Calculated properties

| formula | symmetry | method | result |
|---|---|---|---|
| HgLiAsCl6 | C2 | r2SCAN+rVV10 | conduction-band effective mass 0.62 m₀ |
| Nb2NiTe2O10 | P-1 | r2SCAN+U | elastic tensor component C24 -10.6 GPa; elastic tensor component C25 -12.2 GPa; elastic tensor component C26 -15.0 GPa; elastic tensor component C34 4.9 GPa; elastic tensor component C35 34.4 GPa; elastic tensor component C36 0.6 GPa |